First-principles data

Task: estimate the PBEsol ΔSCF on HSE06 geometries result for an O atom (bonded to 3 Hf at 1.97 to 2.22 Å; 1.9 Å into the orthorhombic HfO2 from the interface) in a stack of orthorhombic HfO2(100)/amorphous Al2O3 stack (remark: atoms' shifts narrowly missed their lab check; one small model of the interface).
Answer: O 1s CLS (ref. mean BE inside o-HfO2) -0.11 eV, initial-state part of the O 1s shift (relative to the mean line inside the orthorhombic HfO2) -0.13 eV and final-state (screening) part of the O 1s shift (relative to the mean line inside the orthorhombic HfO2) 0.02 eV

Q: What does ωB97M-V//PBE0-D3(BJ) give for the gas-phase reaction WCp2H2 + NH3 → WCpH2(NH2) + CpH (remark: not checked against measurements; the saddle lies below the separated products; the barrier from the reactants' complex may be much higher)?
A: The enthalpy of activation, ΔH‡, at T = 298 K for a single step, with separated reactants as the zero of enthalpy is 200.3 kJ mol⁻¹, the one-step free-energy barrier at T = 298 K and p = 1 bar, measured from the isolated reactants is 246 kJ mol⁻¹, the one-step free-energy barrier at T = 500 K and p = 1 bar, measured from the isolated reactants is 277 kJ mol⁻¹ and the one-step free-energy barrier at T = 700 K and p = 1 bar, measured from the isolated reactants is 307 kJ mol⁻¹.